r2SCAN+rVV10 predicts that the band of the bend of OH bonded to Si (the highest in wavenumber of 3 such; one mode per cell) at the reacting site after the step O-H* + SiPh(OMe)3 → O-SiPh(OMe)2* + MeOH on alpha-cristobalite SiO$_{2}$ (101) surface carrying 4.9 × 10¹⁴ single silanols/cm² (1.6 nm² supercell) (remark: not checked against measurements; the product may have lower forms) has an infrared intensity per cell for polarization perpendicular to the surface of 6.9 km/mol.